At the PET-OMAD-S (machine-learned potential) level, Zr2VB6 (space group R-3m) shows a S-wave velocity of the polycrystalline material of 5.902 km/s and a Debye temperature from elastic constants of 918.2 K.